Sc$_2$NiRu (110) surface (space group Fm$\bar{3}$m)
functional: r2SCAN
workfunction: 3.97 eV

Zr26Pd27Sn27 (space group F-43m)
functional: r2SCAN
atomic volume: 21.7 A^3/atom

CdTi$_5$Nb$_6$O$_{26}$ (space group P2/m)
functional: r2SCAN
formation energy per atom: -2.94 eV/atom

DySF (dysprosium fluorosulfide) (space group P4/nmm)
functional: r2SCAN
remark: 4f levels left out
calculated direct gap E$_g$^dir: 1.70 eV

Mn2Rh2Sb (space group P4/nmm)
functional: PBEsol
calculated band gap: 0.00 eV

MnFe2B3 (space group Cmcm)
functional: r2SCAN
atomic volume: 8.2 A^3/atom

GaAl7O12 (space group R-3)
functional: r2SCAN
elastic shear modulus: 155 GPa
tensile modulus: 386 GPa

CrTiNb$_{10}$Te$_{16}$ (space group Pm)
functional: r2SCAN
formation energy per atom: -0.55 eV/atom

Cu$_3$PO$_4$ (copper(I) phosphate) (space group P$\bar{3}$m1)
functional: r2SCAN+rVV10
formation energy per atom: -1.28 eV/atom

ZnAu2O4 (space group C2/m)
functional: HSEsol
magnetization M: 0.00 μB/atom

Sr$_3$CrO$_5$ (space group P4/ncc)
functional: r2SCAN
calculated band gap: 1.72 eV

Ca$_3$MgTe$_4$O$_{16}$ (space group P2), neutral O vacancy, oxygen chemical potential at its upper limit
functional: r2SCAN
formation energy E$_f$: 1.94 eV

Ni3InSnS2 (space group R-3m)
functional: r2SCAN
ρ$_{calc}$: 6.93 g/cm^3
signed distance to the hull of all other phases (positive above): 26 meV atom⁻¹
cohesive energy: 4.07 eV/atom
N(E$_F$): 0.61 per eV per atom

Li$_4$CdZnIn$_4$Se$_4$S$_6$ (001) surface (space group P2$_1$/m)
functional: r2SCAN+rVV10
semilocal ionisation potential IP = E$_{vac}$ − E$_V$: 6.93 eV
depth of the conduction band minimum below the vacuum level in semilocal DFT: 5.07 eV

Sm$_5$Pt$_2$Sb (112) surface (space group I4/mcm)
functional: r2SCAN
surface energy per unit area: 1.04 J/m2

In$_7$GaO$_{12}$ (space group C2/c)
functional: r2SCAN
compression modulus: 172 GPa